{"formula": "Li3AgAuCl5", "sg": "Imm2", "xc": "PBE+D3(BJ)", "formation energy [eV per atom]": -1.23}
{"formula": "BiTe₃", "sg": "R3m, rhombohedral", "xc": "PET-OMat-S (machine-learned potential)", "formation energy [eV per atom]": 0.06}